According to PBE, Tl2ZnSiS4 [C2/m] (keeping the Tl2ZnTiS4 lattice) has an average electron effective mass of 0.33 m_0.
According to PBE, Si2GeO6 [C2] (-3% biaxial strain in the (001) plane) has an average electron effective mass of 0.52 m_0.